DFT results

Crystal & Case & Method & Remark & Infrared intensity (per cell, summed over both in-plane directions) [km/mol] \\
\hline
(101)-oriented alpha-cristobalite SiO2 with 4.9 Q3 Si-OH surface sites per nm² & band of the bend of CH bonded to two C and Ir (mixed with the C-C stretch of CH2 bonded to two C; the 5th highest in wavenumber of 8 such; 2 modes per cell) at the reacting site after the step O-H* + Ir(EtCp)(cod) → O-Ir(cod)* + EtCpH (cod = 1,5-cyclooctadiene), in-plane cell area of 1.6 nm² & DFT-PBEsol & not checked against measurements; another conformer than in r2SCAN+rVV10; the product may have lower forms; rough, from few k-points & 14 \\